{"formula": "orthorhombic K2CrS2", "sg": "Ibam, orthorhombic", "xc": "r2SCAN", "magnetic moment per atom [μB/atom]": 0.00}
{"formula": "tetragonal V5C2H4", "sg": "I4/mmm, tetragonal", "xc": "PBE", "magnetic moment per atom [μB/atom]": 0.00}
{"formula": "rhombohedral Sm", "xc": "optB86b-vdW", "remark": "4f moments left out", "magnetic moment per atom [μB/atom]": 0.00}
{"formula": "orthorhombic MgSnN2", "sg": "Pna21, orthorhombic", "xc": "r2SCANh", "magnetic moment per atom [μB/atom]": 0.00}